Computed values

HSE06 ΔSCF on r2SCAN+rVV10 geometries predicts that a surface Si atom (bonded to 3 Si, and to Cl of the adsorbate; 0.2 Å above the adsorbate-free surface's top heavy atom) beside reacted HCl (split into Cl (on Si) and H (on Si)) on clean Si(111)-(2×2) adatom–rest-atom surface (coverage 0.65 per nm²) (remark: the real surface's full reconstruction is left out; other products may be lower) has a Si 2p3/2 core ionization energy (relative to the vacuum level of the surface with no adsorbate, calibrated using one experimental peak) of 105.15 eV and a Si 2p3/2 BE shift from the substrate signal of 1.05 eV.
r2SCAN+rVV10 gives a Cl atom (bonded to Al, and to Ir of the surface) of intact adsorbed AlMeCl2 on (111) surface of iridium with 25% of its fcc hollows occupied by oxygen in a 2×2 superstructure (coverage 0.98 per nm²) (remark: at best metastable, as a reacted form is lower) a d_Cl-Al of 2.30 Å, a Cl(adsorbate)-Ir(surface) bond distance of 2.43 Å and a height h above the top non-H atom of the adsorbate-free slab of 1.2 Å.
r2SCAN+rVV10 gives the reaction Zn(CH3)2(g) → ZnCH3* + CH3* (dissociative adsorption; ZnCH3 goes to the As atom and CH3 to the In atom) at two bonded surface atoms (bare In and bare As) on clean InAs(110) surface (1.57 nm² cell) a transition-state interatomic distance of the Zn–As bond made in the reaction of 2.34 Å, a transition-state interatomic distance of the C–In bond made in the reaction of 2.21 Å, a transition-state interatomic distance of the Zn–C bond broken in the reaction of 2.91 Å and a lower bound on the imaginary frequency of the transition state of 27 cm⁻¹.
DFT (r2SCAN) gives Si on Al's site next to a vacancy of N in wurtzite AlN (space group P63mc) (charge 0, C3v symmetry) an average distance between the defect Si atom and 3 neighboring N atoms of 1.833 Å and a total spin moment m_spin of 0 Bohr magnetons.